Formula & Symmetry & Functional & Remark & ΔH$_{mix}$ relative to Li$_3$PO$_4$ (I$\bar{4}$2m) and Li$_3$PS$_4$ (I$\bar{4}$2m) [meV per atom] \\
\hline
monoclinic Li3 O1 P1 S3 & Cm, #8 & MACE-MPA-0 (machine-learned potential) & doubtful: the cell and its end members may not have kept one structure & 44.74 \\